First-principles data

## Zr2TcOs (space group Fm-3m)
r²SCAN results
computed band gap E_g: 0.00 eV

## Pb3Ta2Nb2O13 (space group Cm)
r²SCAN results
ΔE_f: -2.56 eV atom⁻¹

## As/Cl co-doped CdTe (As: 10^17.3 cm⁻³, Cl: 10^16.8 cm⁻³, growth temperature: 420 °C, anion share: 0.2)
VASP (PBEsol) results
remark: in holes, at the solubility limit
log10 of the doping limit per cubic centimeter: 18.46

## Si: the Si(001) surface with 1 C, 1 O and 2 H added, and 1 Si removed, structure 50f672
Our DFT code (PBEsol) results
E − E_initial: -4.38 eV

## ω-Hf
r²SCAN results
crystallographic density D_x: 13.44 g/cm3
decomposition energy (negative if stable): 34 meV/atom
energy of cohesion: 6.33 eV atom⁻¹
total density of states (TDOS) at E_F: 0.67 per eV per atom
experiment: Hf (P63/mmc): density 13.09 g/cm³ (at STP), cohesive energy 6.44 eV per atom (0 K)

## Ge: germanium with 1 As added and 2 Ge removed, in charge state +1, structure f62da9
Our DFT code (PBEsol) results
E − E_initial: -0.39 eV

## Ta2AsSe2 (space group R3m)
r²SCAN+rVV10 results
magnetization M: 0.00 μB/atom

## CsPd4Sb4 (space group P2/m)
r²SCAN+rVV10 results
mean atomic volume: 32.4 Å3/atom

## CsCaP (space group R-3m)
r²SCAN+rVV10 results
magnetization M: 0.00 μB/atom

## RbNaTiO3 (space group Cmcm)
G0W0@r²SCAN results
minimum direct G0W0 band gap (r2SCAN starting point): 6.34 eV
E_g,dir − E_g (G0W0 on r2SCAN): 0.08 eV

## ScW2 (100) (space group Fd-3m)
r²SCAN results
surface energy: 2.68 J m⁻²

## Li2SiS3 (space group Cmc21)
r²SCAN results
crystallographic density D_x: 1.95 g/cm3
decomposition energy (negative if stable): -10 meV/atom
energy of cohesion: 3.99 eV atom⁻¹
experiment: density 1.97 g/cm³ (equilibrium orthorhombic, calculated from lattice parameters)

## GaN grown at 910 °C (anion share 1) with Mg at a doping level of 10^15 cm⁻³
HSE (33% exact exchange) results
acceptor ionization energy E_A: 0.461 eV

## Ca point defect in the Al18Ga18N36 host
HSE06 with charge correction, and PBE+U band edges corrected to HSE06 results
defect energy level relative to the valence band maximum: 1.041 eV

## full-Heusler Fe2TiSi
r²SCAN results
mean atomic volume: 11.2 Å3/atom

## BaIr2Si2 (space group I4/mmm), (001) surface, another cut
PBE results
surface energy: 0.89 J m⁻²

## Rh3Ag/Rh(111), 200 °C
Our DFT code (PBE) results
d-band center ε_d: -1.82 eV
min. ΔE_ex with the 2nd layer: 0.82 eV
wavenumber of the C–O stretching vibration of CO adsorbed atop: 2016 1/cm
desorption temperature (T_d): 573 K
θ_CO: 0.50 ML

## Ta9O21(AsO4) (space group I-4)
r²SCAN results
mean atomic volume: 13.5 Å3/atom

## WS2 grown at 700 °C (anion share 0.6) with Ta at a doping level of 10^18.35 cm⁻³
VASP (PBEsol) results
remark: an upper limit
common logarithm of the compensating charge per cubic centimetre: 12

## Li2HfBr6 (space group P-31m)
r²SCAN+rVV10 results
magnetization M: 0.00 μB/atom

## Cu2Zn2S3 (space group P-6m2)
r²SCAN results
crystallographic density D_x: 4.33 g/cm3
energy of cohesion: 3.35 eV atom⁻¹

## InOBr (space group Pmmn)
r²SCAN results
electron density-of-states effective mass: 0.29 m_e
minimum directional electron effective mass: 0.26 m_e
heaviest principal electron mass: 0.33 m_e
vertical energy gap from the conduction band edge to the next band up: 2.59 eV
hole density-of-states effective mass: 4.98 m_e
hole effective mass in the lightest direction: 0.50 m_e

## Ba2Ir3PtSn4 (space group P4mm)
PBE results
ΔE_f: -0.51 eV atom⁻¹

## RbSr4Ge5 (space group Cmcm)
PBE results
mean atomic volume: 30.9 Å3/atom